We ran r²SCAN+rVV10 with HSE06 band edges on RuAl(110) on BaO-ended BaZrO3(001) (cubic perovskite structure) and found that its n-type barrier height is 1.60 eV. We ran r²SCAN+rVV10 with HSE06 band edges on Al(111) on a BaSiO₃(001) substrate, lattice match 2 (remark: this method failed a lab check: a barrier's change between two metals on one substrate) and found that its n-type barrier height is 1.53 eV and its p-type barrier height is 4.93 eV.